{"formula": "orthorhombic Nb7Ru6B8", "sg": "Immm, orthorhombic", "xc": "r2SCAN", "bulk modulus B0 [GPa]": 267}
{"formula": "In2P3N7", "sg": "C2/c", "xc": "r2SCAN", "volume [Å³ per atom]": 11.2}
{"formula": "(001)-oriented orthorhombic HgSiS3 surface", "sg": "Pnma, orthorhombic", "xc": "r2SCAN", "surface energy [J/m2]": 0.25}
{"formula": "tetragonal BaLaAlTiO6", "sg": "P42/mmc, tetragonal", "case": "sodium interstitial", "xc": "the study of a defect (r2SCAN, against HSE06's band edges, with one trapped carrier's self-interaction removed)", "defect formation enthalpy at mid-gap EF under the growth conditions most favourable to the defect [eV]": 3.12, "mid-gap formation enthalpy ΔHf of the Na interstitial (Δμ_Na = 0 relative to the element) [eV]": 2.92}
{"formula": "LiCu6O8", "sg": "Pc", "xc": "r2SCAN", "magnetic moment per atom [μ_B/atom]": 0.00}
{"formula": "AgSb2Se6", "sg": "P-31m", "xc": "r2SCAN+rVV10", "bulk modulus B0 [GPa]": 59}
{"formula": "Sr3Al(BO3)3", "sg": "R-3", "xc": "an optimally tuned hybrid (PBE-based)", "tuned fraction of short-range exact exchange [%]": 32.9, "quadratic spread of the Wannier function used to tune the functional [Å²]": 2.75}
{"formula": "SrZrO3", "sg": "R-3", "xc": "r2SCAN", "magnetic moment per atom [μ_B/atom]": 0.00}